DFT-r2SCAN predicts that a nearest-neighbor N_Ge–V_Ge pair in diamond-cubic Ge (Fd3̄m) (at the experimental lattice parameters, charge state -3) has a Bader charge of Ge (mean over 3 atoms 2.6 Å from the defect's centre) of 0.49 e, a Bader charge of Ge (one atom 2.8 Å from the defect's centre) of 0.09 e, a Bader charge of Ge (mean over 2 atoms 2.9 Å from the defect's centre) of 0.07 e, a Bader charge of Ge (mean over 2 atoms 3.9 Å from the defect's centre) of -0.02 e, a Bader charge of Ge (mean over 4 atoms 4.1 Å from the defect's centre) of -0.03 e and a Bader charge of Ge (mean over 2 atoms 4.2 Å from the defect's centre) of -0.04 e.